Simulation summary

[r2SCAN+rVV10] clean Mo(110), reaction InCp → In* + C5H5* (InCp = (cyclopentadienyl)indium) at a full inhibitor layer of aniline (bound by aniline → C6H6N* + ½ H2; 2.6 per nm²), less one molecule per cell,, 1.54 nm² surface unit cell: reacting In-C distance at the transition state (shortest of 5) = 2.72 Å, reacting In-C distance at the transition state (longest of 5) = 4.76 Å, reacting In-Mo distance at the transition state = 2.71 Å, reacting C-Mo distance at the transition state = 2.37 Å